At the rev-vdW-DF2 level, the reaction Rh(C2H4)2Cp(g) + 5/2 N2H4(g) → Rh(s) + 2 C2H4(g) + 5 HCN(g) + 5 H2(g) (remark: this method missed its lab check, putting depositions too far uphill) shows a ZPE-uncorrected reaction energy (electronic energies only) of 5.62 eV, a Gibbs reaction energy at 200 °C, all gases at 1 bar each of -1.73 eV, a Gibbs reaction energy at 300 °C, all gases at 1 bar each of -2.95 eV and a Gibbs reaction energy at 400 °C, all gases at 1 bar each of -4.18 eV.
At the optB88-vdW//rev-vdW-DF2 level, the reaction Co(Me-amd)2(g) + 4 O2(g) → Co(s) + 4 CO2(g) + 4 HCN(g) + 7 H2(g) (Me-amd: N,N'-dimethylacetamidinate) (remark: this method missed its lab check, putting depositions too far uphill) shows a ZPE-uncorrected reaction energy (electronic energies only) of -9.57 eV, a Gibbs reaction energy at 200 °C, all gases at 1 bar each of -17.24 eV, a Gibbs reaction energy at 300 °C, all gases at 1 bar each of -18.51 eV and a Gibbs reaction energy at 400 °C, all gases at 1 bar each of -19.80 eV.
According to RPBE//rev-vdW-DF2, the reaction Mo((CH3)3CN)2(N(CH3)2)2(g) + 4 Si2Cl6(g) → MoSi2(s) + 6 SiCl4(g) + 2 CH3C(CH2)CH3(g) + 2 CH3NCH2(g) + 2 H2(g) + N2(g) (remark: this method missed its lab check, putting depositions too far uphill) has a ZPE-uncorrected reaction energy (electronic energies only) of 0.76 eV, a Gibbs reaction energy at 200 °C, all gases at 1 bar each of -5.26 eV, a Gibbs reaction energy at 300 °C, all gases at 1 bar each of -6.32 eV and a Gibbs reaction energy at 400 °C, all gases at 1 bar each of -7.38 eV.
At the optB88-vdW//rev-vdW-DF2 level, the reaction HfBr4(g) + 1/2 Si2Cl6(g) + 7/2 H2(g) → HfSi(s) + 4 HBr(g) + 3 HCl(g) (remark: this method missed its lab check, putting depositions too far uphill) shows a ZPE-uncorrected reaction energy (electronic energies only) of 6.62 eV, a Gibbs reaction energy at 200 °C, all gases at 1 bar each of 5.18 eV, a Gibbs reaction energy at 300 °C, all gases at 1 bar each of 4.89 eV and a Gibbs reaction energy at 400 °C, all gases at 1 bar each of 4.61 eV.
According to r2SCAN+rVV10//rev-vdW-DF2, the reaction Ru(C6H6)(chd)(g) + AlH3(N(CH3)3)(g) → RuAl(s) + C6H6(g) + 3/4 N(CH3)3(g) + 13/4 C2H4(g) + 1/4 HCN(g) (chd: 1,3-cyclohexadiene) (remark: this method missed its lab check, putting depositions too far uphill) has a ZPE-uncorrected reaction energy (electronic energies only) of -0.86 eV, a Gibbs reaction energy at 200 °C, all gases at 1 bar each of -3.40 eV, a Gibbs reaction energy at 300 °C, all gases at 1 bar each of -3.92 eV and a Gibbs reaction energy at 400 °C, all gases at 1 bar each of -4.44 eV.
According to RPBE//rev-vdW-DF2, the reaction Pt(CH2CHCH2)2(g) + H2O2(g) → Pt(s) + 2 CH2CCH2(g) + 2 H2O(g) (remark: this method missed its lab check, putting depositions too far uphill) has a ZPE-uncorrected reaction energy (electronic energies only) of -1.59 eV, a Gibbs reaction energy at 200 °C, all gases at 1 bar each of -3.33 eV, a Gibbs reaction energy at 300 °C, all gases at 1 bar each of -3.65 eV and a Gibbs reaction energy at 400 °C, all gases at 1 bar each of -3.98 eV.
At the optB88-vdW//rev-vdW-DF2 level, the reaction 1/4 [CuCl]4(g) + 1/4 B2H6(g) → Cu(s) + 1/2 BHCl2(g) + 1/2 H2(g) (remark: this method missed its lab check, putting depositions too far uphill) shows a ZPE-uncorrected reaction energy (electronic energies only) of -0.48 eV, a Gibbs reaction energy at 200 °C, all gases at 1 bar each of -0.79 eV, a Gibbs reaction energy at 300 °C, all gases at 1 bar each of -0.84 eV and a Gibbs reaction energy at 400 °C, all gases at 1 bar each of -0.89 eV.
According to optB88-vdW//rev-vdW-DF2, the reaction Cu(P(CH3)3)(acac)(g) + 2.806 Al(CH3)3(g) → CuAl2(s) + 0.8056 Al(acac)(CH3)2(g) + P(CH3)3(g) + 0.4861 CH2CCHCCH(g) + 7/18 CO(g) + 119/24 CH4(g) (acac: acetylacetonate) (remark: this method missed its lab check, putting depositions too far uphill) has a ZPE-uncorrected reaction energy (electronic energies only) of -2.12 eV, a Gibbs reaction energy at 200 °C, all gases at 1 bar each of -3.83 eV, a Gibbs reaction energy at 300 °C, all gases at 1 bar each of -4.17 eV and a Gibbs reaction energy at 400 °C, all gases at 1 bar each of -4.50 eV.
At the RPBE//rev-vdW-DF2 level, WOF₄(g) + 2 H₂O(g) = W(s) + (3/2) O₂(g) + 4 HF(g) (remark: this method missed its lab check, putting depositions too far uphill) shows a ZPE-uncorrected reaction energy (electronic energies only) of 9.16 eV, a Gibbs reaction energy at 200 °C, all gases at 1 bar each of 7.43 eV, a Gibbs reaction energy at 300 °C, all gases at 1 bar each of 7.10 eV and a Gibbs reaction energy at 400 °C, all gases at 1 bar each of 6.77 eV.
According to optB88-vdW//rev-vdW-DF2, the reaction Ni(acac)2(g) → Ni(s) + 3 C2H4(g) + 4 CO(g) + H2(g) (acac: acetylacetonate) (remark: this method missed its lab check, putting depositions too far uphill) has a ZPE-uncorrected reaction energy (electronic energies only) of 6.69 eV, a Gibbs reaction energy at 200 °C, all gases at 1 bar each of 0.76 eV, a Gibbs reaction energy at 300 °C, all gases at 1 bar each of -0.32 eV and a Gibbs reaction energy at 400 °C, all gases at 1 bar each of -1.40 eV.
At the RPBE//rev-vdW-DF2 level, the reaction 1/14 Mo5Si3(s) + Si2Cl6(g) → 5/14 MoSi2(s) + 3/2 SiCl4(g) (remark: not checked against measurements) shows a ZPE-uncorrected reaction energy (electronic energies only) of -0.39 eV, a Gibbs reaction energy at 200 °C, all gases at 1 bar each of -0.64 eV, a Gibbs reaction energy at 300 °C, all gases at 1 bar each of -0.69 eV and a Gibbs reaction energy at 400 °C, all gases at 1 bar each of -0.73 eV.
According to r2SCAN+rVV10//rev-vdW-DF2, 5 Mo(C₆H₆)₂ + 3 SiCl₄ + 6 H₂ → Mo₅Si₃ + 10 C₆H₆ + 12 HCl (Mo₅Si₃ solid, all other species gaseous) (remark: this method missed its lab check, putting depositions too far uphill) has a ZPE-uncorrected reaction energy (electronic energies only) of -1.14 eV, a Gibbs reaction energy at 200 °C, all gases at 1 bar each of -7.34 eV, a Gibbs reaction energy at 300 °C, all gases at 1 bar each of -8.64 eV and a Gibbs reaction energy at 400 °C, all gases at 1 bar each of -9.93 eV.
At the r2SCAN+rVV10//rev-vdW-DF2 level, the reaction Ir(hfac)(CO)2(g) + (CH3)2NNH2(g) → Ir(s) + 2 CF3CHO(g) + CH3NCH2(g) + HCN(g) + 2 CO(g) + 1/2 H2(g) (hfac: hexafluoroacetylacetonate) (remark: this method missed its lab check, putting depositions too far uphill) shows a ZPE-uncorrected reaction energy (electronic energies only) of 4.29 eV, a Gibbs reaction energy at 200 °C, all gases at 1 bar each of 0.20 eV, a Gibbs reaction energy at 300 °C, all gases at 1 bar each of -0.54 eV and a Gibbs reaction energy at 400 °C, all gases at 1 bar each of -1.28 eV.
According to optB88-vdW//rev-vdW-DF2, the reaction MoCl4(g) + 1/2 H2(g) + NH3(g) → MoN(s) + 4 HCl(g) (remark: this method missed its lab check, putting depositions too far uphill) has a ZPE-uncorrected reaction energy (electronic energies only) of 0.42 eV, a Gibbs reaction energy at 200 °C, all gases at 1 bar each of -0.57 eV, a Gibbs reaction energy at 300 °C, all gases at 1 bar each of -0.72 eV and a Gibbs reaction energy at 400 °C, all gases at 1 bar each of -0.87 eV.
At the optB88-vdW//rev-vdW-DF2 level, the reaction Zr(CH3O)(MeCp)2(CH3)(g) + Si2H6(g) → ZrSi2(s) + MeCpH(g) + cyclo[C(CH2)CHCHCHCH](g) + 1/2 C2H4(g) + HCHO(g) + 4 H2(g) (MeCpH: 1-methylcyclopentadiene) (remark: this method missed its lab check, putting depositions too far uphill) shows a ZPE-uncorrected reaction energy (electronic energies only) of 4.46 eV, a Gibbs reaction energy at 200 °C, all gases at 1 bar each of 0.62 eV, a Gibbs reaction energy at 300 °C, all gases at 1 bar each of -0.07 eV and a Gibbs reaction energy at 400 °C, all gases at 1 bar each of -0.76 eV.
At the r2SCAN+rVV10//rev-vdW-DF2 level, the gas-to-solid reaction Ti(CH₃CH(CH₃)O)4(g) + 2 SiH₃Cl(g) → TiSi₂(s) + 4 CH₃C(CH₃)O(g) + 4 H₂(g) + 2 HCl(g) (remark: this method missed its lab check, putting depositions too far uphill) shows a ZPE-uncorrected reaction energy (electronic energies only) of 7.40 eV, a Gibbs reaction energy at 200 °C, all gases at 1 bar each of 1.88 eV, a Gibbs reaction energy at 300 °C, all gases at 1 bar each of 0.90 eV and a Gibbs reaction energy at 400 °C, all gases at 1 bar each of -0.09 eV.
At the RPBE//rev-vdW-DF2 level, the reaction Sc(acac)3(g) + SiH3CH3(g) → ScSi(s) + 9/4 CH3C(O)CHCCH2(g) + 15/4 CO(g) + 19/4 H2(g) + CH4(g) (acac: acetylacetonate) (remark: this method missed its lab check, putting depositions too far uphill) shows a ZPE-uncorrected reaction energy (electronic energies only) of 12.67 eV, a Gibbs reaction energy at 200 °C, all gases at 1 bar each of 4.55 eV, a Gibbs reaction energy at 300 °C, all gases at 1 bar each of 3.12 eV and a Gibbs reaction energy at 400 °C, all gases at 1 bar each of 1.68 eV.
At the rev-vdW-DF2 level, the reaction 18/5 CuAl(s) + Al(C2H5)3(g) → 2/5 Cu9Al4(s) + 3/4 Al4C3(s) + 15/4 CH4(g) (remark: this method missed its lab check, putting depositions too far uphill) shows a ZPE-uncorrected reaction energy (electronic energies only) of -2.62 eV, a Gibbs reaction energy at 200 °C, all gases at 1 bar each of -4.14 eV, a Gibbs reaction energy at 300 °C, all gases at 1 bar each of -4.41 eV and a Gibbs reaction energy at 400 °C, all gases at 1 bar each of -4.67 eV.
According to r2SCAN+rVV10//rev-vdW-DF2, the reaction Ti(CH3CH(CH3)O)4(g) + 7/2 N2H4(g) → TiN(s) + 4 CH3C(CH3)O(g) + 6 NH3(g) (remark: this method missed its lab check, putting depositions too far uphill) has a ZPE-uncorrected reaction energy (electronic energies only) of -2.40 eV, a Gibbs reaction energy at 200 °C, all gases at 1 bar each of -7.15 eV, a Gibbs reaction energy at 300 °C, all gases at 1 bar each of -8.03 eV and a Gibbs reaction energy at 400 °C, all gases at 1 bar each of -8.90 eV.
At the r2SCAN+rVV10//rev-vdW-DF2 level, the reaction 2 Mo((CH3)3CN)2(N(CH3)2)2(g) + 12 (CH3)3CNH2(g) → Mo2N(s) + 24 CH3CH2CH3(g) + 19/2 N2(g) (remark: this method missed its lab check, putting depositions too far uphill) shows a ZPE-uncorrected reaction energy (electronic energies only) of -4.17 eV, a Gibbs reaction energy at 200 °C, all gases at 1 bar each of -20.10 eV, a Gibbs reaction energy at 300 °C, all gases at 1 bar each of -23.08 eV and a Gibbs reaction energy at 400 °C, all gases at 1 bar each of -26.01 eV.
At the rev-vdW-DF2 level, the reaction MoO2(acac)2(g) + 1/2 CH3OH(g) → Mo(s) + 13/2 CO(g) + 4 CH4(g) (acac: acetylacetonate) (remark: this method missed its lab check, putting depositions too far uphill) shows a ZPE-uncorrected reaction energy (electronic energies only) of 7.03 eV, a Gibbs reaction energy at 200 °C, all gases at 1 bar each of -0.16 eV, a Gibbs reaction energy at 300 °C, all gases at 1 bar each of -1.51 eV and a Gibbs reaction energy at 400 °C, all gases at 1 bar each of -2.83 eV.
At the optB88-vdW//rev-vdW-DF2 level, the heterogeneous reaction Ni(CO)₄(gas) + 2 SiH₃Cl(gas) → NiSi(solid) + SiH₂Cl₂(gas) + 4 CO(gas) + 2 H₂(gas) (remark: this method missed its lab check, putting depositions too far uphill) shows a ZPE-uncorrected reaction energy (electronic energies only) of 1.65 eV, a Gibbs reaction energy at 200 °C, all gases at 1 bar each of -0.98 eV, a Gibbs reaction energy at 300 °C, all gases at 1 bar each of -1.47 eV and a Gibbs reaction energy at 400 °C, all gases at 1 bar each of -1.97 eV.
At the rev-vdW-DF2 level, the reaction 2 Ni(acac)2(g) + 7 AlH3(N(CH3)3)(g) → Ni2Al3(s) + 4 AlH2(acac)(g) + 7 N(CH3)3(g) + 13/2 H2(g) (acac: acetylacetonate) (remark: this method missed its lab check, putting depositions too far uphill) shows a ZPE-uncorrected reaction energy (electronic energies only) of -8.35 eV, a Gibbs reaction energy at 200 °C, all gases at 1 bar each of -14.06 eV, a Gibbs reaction energy at 300 °C, all gases at 1 bar each of -15.15 eV and a Gibbs reaction energy at 400 °C, all gases at 1 bar each of -16.24 eV.
According to rev-vdW-DF2, the reaction Cu(hfac)2(g) + 5/2 [AlH(CH3)2]3(g) → CuAl(s) + Al(hfac)(CH3)2(g) + 11/2 AlH2(CH3)(g) + 7/2 CH3CCH(g) + 2 CO(g) + 6 HF(g) (hfac: hexafluoroacetylacetonate) (remark: this method missed its lab check, putting depositions too far uphill) has a ZPE-uncorrected reaction energy (electronic energies only) of 12.39 eV, a Gibbs reaction energy at 200 °C, all gases at 1 bar each of 0.60 eV, a Gibbs reaction energy at 300 °C, all gases at 1 bar each of -1.59 eV and a Gibbs reaction energy at 400 °C, all gases at 1 bar each of -3.74 eV.